Crystal  Symmetry  Functional  B0 [GPa]  measured
BLi3O8P2  C2/c  r²SCAN  66  -
H5KMn2  Cmmm  r²SCAN  37  -
TcMn2C  Pnma  GGA-PBEsol  336  -
Fe2Ga3Mn4  P-3m1  r²SCAN  98  -
Mn3Pt  P-4m2  r²SCAN  122  Mn3Pt (Pm-3m): bulk modulus = 111 GPa
LiNbO3-type lithium osmate  R3c  r²SCAN  172  -
pilsenite (Bi4Te3)  -  r²SCAN+rVV10  37  -
MnMo  Pm-3m  r²SCAN  151  -
Fe3Ni  Pm-3n  r²SCAN  183  -
MnO3Sr2  Pnma  r²SCAN  87  -
SrTe4Y2  C2/m  r²SCAN  28  -
BaCrO3  P4/mbm  r²SCAN  170  -